Simulation summary

r2SCAN meta-GGA run on a-InGaZnO4 (cooling rate 270 K/ps), O atom (of a hydroxyl; neighbours Ga at 1.85 Å (which has 4 O), In at 2.21 Å (5 O); H at 0.967 Å; 0.97 Å from the defect) at interstitial H (charge +1; as a hydroxyl; nearest metals Ga at 2.5 Å, In at 2.7 Å, Zn at 3.0 Å, In at 3.2 Å and Ga at 3.6 Å) (remark: not checked against measurements; a learned potential made the glass; without the cell's charged background, about 0.2 eV higher per unit of positive charge; with the core hole its sign may differ) finished: initial-state contribution to the O 1s binding energy shift from the average over O atoms in the defect-free film = 1.10 eV, initial-state contribution to the O 1s binding energy shift, referenced to the same atom with no defect present = 1.70 eV
r²SCAN+rVV10 run on a shorted capacitor of wurtzite AlN (0001) between Ti-ended TiN(111) electrodes, 8 cation planes thick, rock-salt TiN strained to fit the film, abrupt single-domain model, at the interface that the polarization points away from (remark: not checked against measurements) finished: vertical distance between the outermost film cations and the electrode's surface plane = 2.62 Å, interface-plane rumpling on the electrode side = 0.00 Å, Bader charge summed over the near half of the electrode, per interface area = 5.36 e/nm², mean QTAIM charge of the outermost N atoms in the film = -2.27 e, furthest extent of the film's nitrogen beyond its last cation layer towards the electrode = 0.58 Å
r²SCAN+rVV10 run on short-circuited ZrB2(0001)/Al0.75Sc0.25N(0001)/ZrB2(0001) capacitor with a wurtzite film and B-terminated electrodes, 8 cation planes thick, ordered alloy with zigzag chains of the rarer cation, AlB2-type ZrB2 strained to fit the film, abrupt single-domain model, planes counted from the interface that the polarization points away from (remark: not checked against measurements) finished: layer-projected DOS at the Fermi energy, cation layer 1 = 0.0072 per eV per cation, layer-projected DOS at the Fermi energy, cation layer 2 = 0.00033 per eV per cation, layer-projected DOS at the Fermi energy, cation layer 3 = 2.8e-05 per eV per cation, layer-projected DOS at the Fermi energy, cation layer 4 = 8.4e-06 per eV per cation, layer-projected DOS at the Fermi energy, cation layer 5 = 4.5e-05 per eV per cation, layer-projected DOS at the Fermi energy, cation layer 6 = 0.00029 per eV per cation
r²SCAN+rVV10//rev-vdW-DF2 run on the reaction AlH2* → AlH* + H* on Al-terminated Al3Ti(110) (remark: this method puts whole depositions too far uphill) finished: ΔE_rxn (species adsorbed separately) = 0.04 eV
RPBE//r²SCAN+rVV10 run on Si(100)-(2×1), with one H on each dimer atom, etch step (*Si)2(*SiH)Si(OH) + H2O2(g) → (*Si)2Si(OH)2 + *SiH(OH) (H2O2 breaking the Si-Si dimer bond), 1.18 nm² cell (remark: not checked against measurements) finished: adsorption energy before reaction (negative if bound) = -0.06 eV, reaction energy relative to the separated reactants = -4.44 eV
harmonic transition-state theory on rev-vdW-DF2 run on RhCl(CO)(ads) → Rh(CO)(ads) + Cl(ads) on the Rh(211) surface (remark: this method missed its lab check on barriers) finished: base-10 logarithm of the forward reaction rate constant in s⁻¹ at 200 °C = 10.9, base-10 logarithm of the forward reaction rate constant in s⁻¹ at 300 °C = 11.3, base-10 logarithm of the forward reaction rate constant in s⁻¹ at 400 °C = 11.6, log10 of the reverse rate constant in s⁻¹ at 300 °C, per site at unit coverages = 9.7
B2GP-PLYP-D3(BJ)//ωB97X-D3(BJ) run on gas-phase dissociative electron attachment e⁻ + tmeda → (CH3)2NCH2CH2⁻ + NMe2, parent molecule: tetramethylethylenediamine (remark: not checked against measurements) finished: thermochemical onset at 0 K = 3.05 eV
optB88-vdW on rev-vdW-DF2 geometries run on pristine (111) facet of Cu, ordered monolayer of the carboxylic acid C13H10O2 (R-COOH → RCOO* + ½ H2, R = biphenyl-4-yl), coverage 3.64 molecules nm⁻², 1 per surface cell (remark: not checked against measurements) finished: average reaction energy per adsorbate (uncoated surface and gas as reference, negative = favourable) = -1.54 eV
r²SCAN ΔSCF on r²SCAN+rVV10 geometries run on hydroxylated (-111) face of monoclinic-phase HfO2 bearing 2.3 terminal and 2.3 bridging OH groups per square nanometer, surface Hf atom (bonded to 6 O, and to F of the adsorbate; 1.6 Å below the adsorbate-free surface's top heavy atom) beside reacted CF2 (split into CHF (with H from the slab, on O) and F (on Hf)), coverage 0.76 × 10¹⁴ cm⁻² (remark: its lab check passed, but had no case like this; other products may be lower; less sure for a transition metal in a compound) finished: ΔE_B(Hf 4f7/2) relative to the substrate line = 0.21 eV, initial-state part of BE(Hf 4f7/2) − BE(substrate Hf 4f7/2) = 0.01 eV, final-state (screening) contribution to the Hf 4f7/2 binding energy shift from the substrate line = 0.20 eV
ωB97M-V//ωB97X-D3(BJ) run on exchange reaction SiH(CH3)3(g) + Al(CH3)3(g) → Si(CH3)4(g) + AlH(CH3)2(g) (remark: not checked against measurements) finished: enthalpy change from reactants to products at 298 K = -3.1 kJ/mol, free enthalpy of reaction Δ_rG at 100 °C and 1 bar = 1.2 kJ/mol, free enthalpy of reaction Δ_rG at 200 °C and 1 bar = 1.9 kJ/mol, free enthalpy of reaction Δ_rG at 300 °C and 1 bar = 2.5 kJ/mol, free enthalpy of reaction Δ_rG at 400 °C and 1 bar = 3.0 kJ/mol
scalar-relativistic ωB97M-V run on single gas-phase pair of neutral I and Ba atoms, lowest electronic state found, classical scattering, repulsive part of the potential, vs. center-of-mass energy (remark: not checked against measurements) finished: transport cross-section σ_tr at E = 100 eV = 6.83 Å², transport cross-section σ_tr at E = 300 eV = 4.10 Å², transport cross-section σ_tr at E = 1000 eV = 2.20 Å², transport cross-section σ_tr at E = 3000 eV = 1.15 Å²
ωB97X-D3(BJ) run on gaseous AlMe(nPr), name: methyl(propyl)aluminium finished: zero point energy (ZPE) = 3.502 eV